Computed values

Task: estimate the r²SCAN result for W grain-boundary diffusion in the (10-12)[1-210] symmetric tilt GB of HCP Ru (remark: this method missed its lab check).
Answer: activation energy including any defect formation (along [1-210]) 3.87 eV, activation energy including any defect formation (along [10-1-1]) 4.18 eV, activation energy in the easiest direction minus the bulk's -1.39 eV and activation energy in the easiest direction minus the bulk's, plus the segregation energy -1.59 eV